Calculations on an extra C atom in amorphous TaC (in one cell, at the most stable site, with nearby atoms Ta 2.13, Ta 2.15, Ta 2.19, Ta 2.20, Ta 2.36 Å away) with r2SCAN meta-GGA (remark: a most stable site has a host atom moved to another place, and a lower one may have been missed; a learned potential made the glass) yield a C vibrational frequency (frozen host, lowest of three modes) of 487 cm-1, a partial-Hessian vibrational frequency (only the C atom displaced, middle of three modes) of 574 cm-1 and a vibration frequency of the stiffest of the three carbon modes in a static host of 646 cm-1.

With rev-vdW-DF2, we obtain for Si-terminated ZrSi₂(021) with C at the transition state for inward diffusion (axes c < a < b, 1.6 C atoms/nm², between its most stable site up to 2.58 Å deep and that 2.58 to 5.16 Å deep) a C vibrational frequency (lower of two transverse modes, frozen lattice) of 433 cm-1 and a larger of the two carbon normal-mode frequencies transverse to the reaction path with the host immobilized of 792 cm-1.